| compound | symmetry | theory | remark | highest zone-center phonon frequency [cm-1] |
|---|---|---|---|---|
| BeOsSi | I4mm | SG4 | without LO-TO splitting | 585 |
| FeCoNi | Pnma, no. 62 | PET-OMat-S (machine-learned potential) | without LO-TO splitting | 291 |
| Tl4InBr5 | I4/m | GGA-PBEsol | without LO-TO splitting | 84 |
| BaSr$_{4}$Zn | P4/mmm, no. 123 | GGA-PBEsol | without LO-TO splitting | 112 |
| Ca2SnTe3 | Immm | PET-OMat-S (machine-learned potential) | without LO-TO splitting | 170 |
| Ti2MoFe | P4/mmm | r²SCAN | without LO-TO splitting | 329 |
| Mg$_{4}$ScSe$_{5}$ | I4/mmm, no. 139 | GGA-PBEsol | without LO-TO splitting | 236 |
| Ba$_{2}$PtCu | R3m, no. 160 | GGA-PBEsol | without LO-TO splitting | 168 |